First-principles data

Calculations on the reaction Ta-N + HCl → Ta-Cl + H-N of one molecule with one Ta-N bond in Ta₃N₅ glass (post-reaction structure, one 1.92 Å bond selected for a low transition state, 5 N on the attacked Ta, 3 Ta on the leaving N, angles to that bond at N of 104° and 141°) with r²SCAN+rVV10 (remark: a learned potential made the glass; other bonds change too; the molecule falls apart with no barrier; the attacked bond doesn't fully break) yield a distance from the attacked Ta to the leaving N of 2.02 Å, a distance from the attacked Ta to the molecule's Cl of 2.62 Å, a distance from the molecule's Cl to the transferred H of 3.82 Å and a distance from the leaving N to the transferred H of 1.03 Å.